| Crystal | Symmetry | Method | Density [g/cm^3] | Average nearest-neighbor distance [Å] | Lattice parameter a [Å] | Unit cell dimension b [Å] | Lattice parameter c [Å] | Lattice angle β of the conventional cell [°] |
|---|---|---|---|---|---|---|---|---|
| Co4Pt4Ni5Rh | Pm, no. 6 | GGA-PBEsol | 13.65 | 2.519 | 4.526 | 2.612 | 14.61 | 95.97 |
| Bi3SbSe2Te4 | Pm, no. 6 | HSE06+D3 | 7.332 | 2.993 | 7.389 | 4.261 | 10.49 | 103.6 |